DFT (r2SCAN) predicts that a Zn atom (with a share of the trapped electrons; neighbours O at 2.02, 2.05 and 2.12 Å; nearest metal Ga at 2.34 Å; 1.62 Å from the defect) at an O vacancy (charge 0; the missing O was bonded to 1 Ga and 2 Zn; nearest metals Ga at 1.5 Å, Zn at 1.6 Å, Zn at 2.6 Å, Ga at 2.9 Å and Zn at 3.7 Å) in a-InGaZnO (In:Ga:Zn = 1:3:6) (remark: such values missed their lab check; a learned potential made the glass; includes a lasting rearrangement of the glass) has a quadrupole coupling C_Q of ⁶⁷Zn of -22.9 MHz and a field-gradient asymmetry η of 0.63.
rev-vdW-DF2//r2SCAN+rVV10 gives a full inhibitor layer of trimethoxy(propyl)silane (bound by Si(nPr)(OMe)3 → SiC5H13O2* + CH2O* + ½ H2) on pristine Mo(110) (1.54 nm² cell, 2.0 molecules per nm²) (remark: r2SCAN+rVV10 missed its lab check on layers' densities and losses; the first product reacted further) a mean reaction energy per molecule of -2.09 eV and a reaction energy of putting back the most weakly held molecule of -1.89 eV.
scalar-relativistic r2SCAN predicts that the chromium–germanium neutral-atom pair in isolation (lowest electronic state found, spin-unrestricted) has an expectation value of S² (1.2 Å apart) of 6.08, an expectation value of S² (1.3 Å apart) of 6.10, an expectation value of S² (1.4 Å apart) of 6.13, an expectation value of S² (1.5 Å apart) of 6.18, an expectation value of S² (1.6 Å apart) of 6.27 and an expectation value of S² (1.8 Å apart) of 6.59.
r2SCAN+rVV10 predicts that a tetragonal P4mm PbTiO₃(001) ferroelectric capacitor with Cr(001) electrodes under short-circuit boundary conditions (17 cation planes thick, ending in PbO, bcc Cr strained to fit the film, abrupt single-domain model, planes counted from the interface that the polarization points away from) (remark: not checked against measurements) has a density of states at the Fermi level in cation plane 7 of 0.0014 per eV per cation, a density of states at the Fermi level in cation plane 8 of 0.11 per eV per cation, a density of states at the Fermi level in cation plane 9 of 0.0010 per eV per cation, a density of states at the Fermi level in cation plane 10 of 0.086 per eV per cation, a density of states at the Fermi level in cation plane 11 of 0.0011 per eV per cation and a density of states at the Fermi level in cation plane 12 of 0.10 per eV per cation.